Calculated properties

compound & symmetry & case & functional & V/N [Å³/atom] \\
\hline
Na₄AuBiS₄ & #12 & [010] axis strained uniaxially by -1.2% & GGA-PBEsol & 23.9 \\